First-principles data

the aqueous half-reaction [VF3(H2O)3] + e⁻ ⇌ [VF3(H2O)3]⁻ by PBE0-D3(BJ)/SMD//B3LYP-D4 with 12 explicit outer waters (remark: the method's mean absolute error on like measurements is 0.19 V) → standard reduction potential E° versus the standard hydrogen electrode -0.70 V